formula	space group	functional	shear modulus μ [GPa]	Young's modulus E [GPa]
Mg8Ge3SiO16	P-4m2, No. 115	DFT (r2SCAN)	113	281
LaYN2	Pna21	DFT (r2SCAN)	27	75
Cd6Zn(SH)S6Cl	Pm, No. 6	r2SCAN+rVV10	14	37
Cs4Sc3O6	P-31m	DFT (r2SCAN)	10	28
ThNH	P4/nmm, No. 129	DFT (r2SCAN)	56	141
RbSnGeSiP3	Pnma, No. 62	r2SCAN+rVV10	16	38
Na3PoF	Pm-3m, No. 221	r2SCAN+rVV10	23	55
CoNiGa2	Fm-3m, No. 225	DFT (r2SCAN)	77	202